compound	symmetry	theory	result
AgPdSbS3	P2_12_12_1	r²SCAN shifted to the HSE06 gap	calculated E_onset − E_g 0.14 eV; photon energy at which the direct absorption coefficient reaches 10 μm⁻¹ 2.00 eV; direct absorption coefficient at 589 nm 16 per μm; ideal solar cell efficiency η (thickness L = 0.5 μm, direct absorption) 25.8 %
NiIn3Sn	C2/m	r²SCAN	DOS(E_F) (with SOC) 0.44 per eV per atom